First-principles data

Q: What does r²SCAN give for Fe3Rh2 (R-3m)?
A: The shortest Fe–Fe distance is 2.54 Å and the shortest Fe–Rh bond length is 2.55 Å.

Task: estimate the r2SCAN+U result for TbCu3Fe4O12 (Im-3).
Answer: Bader partial charge averaged over Tb sites 2.22 e, Bader partial charge averaged over Cu sites 1.27 e, Bader partial charge averaged over Fe sites 1.93 e and Bader partial charge averaged over O sites -1.15 e